tetragonal ScMnBe (P4_122, no. 91)
functional: r2SCAN meta-GGA
mass per unit volume: 4.03 g/cm³
cohesion energy: 3.81 eV atom⁻¹
Fermi-level density of states: 0.921 per eV per atom

RuRh2PtAl4 (I4/mmm)
functional: r2SCAN meta-GGA
formation energy per atom: -1.07 eV atom⁻¹